1. wurtzite-structure Zn0.67Mg0.33O with 4.17% cation-site occupancy by lanthanum and 2.08% charge-compensating metal-site vacancies, zero external stress, random alloy modelled by one Zn29Mg16La2O48 SQS: GGA-PBEsol (remark: not checked against measurements) lattice parameter a 3.291 Å, lattice constant c 5.138 Å